Q: What does LAK give for Br1 Li1 O3 in R3m?
A: The heat of formation is -0.7 eV/atom.
In the lab, Br1 Li1 O3 (phase not stated) shows a formation enthalpy of -356.4 kJ/mol (single crystal, 298 K).

Task: estimate the PBEsol result for ZnTe in P63/mmc.
Answer: heat of formation -0.1 eV/atom
In the lab, ZnTe (F-43m) shows a formation enthalpy of -119.3 kJ/mol (298 K).

Q: What does r2SCAN give for Ag3 Ca1 in Pm-3m (remark: doubtful: it includes the strain energy of another functional's geometry)?
A: The heat of formation is -0.1 eV/atom.

Task: estimate the PBEsol result for Ba1 Cu2 Se2 in I4/mmm.
Answer: heat of formation -0.9 eV/atom

Q: What does LDA give for Al4 As3 P1 in P-43m?
A: The heat of formation is -0.5 eV/atom.

Task: estimate the optB88-vdW result for Ag1 Mg1 Pd1 Sn1 in F-43m.
Answer: heat of formation -0.4 eV/atom

Task: estimate the SCAN result for A15 Nb3Ga (remark: doubtful: it includes the strain energy of another functional's geometry).
Answer: heat of formation -0.3 eV/atom

Task: estimate the PBEsol result for HfRuPtSi2 in I-4m2.
Answer: heat of formation -0.8 eV/atom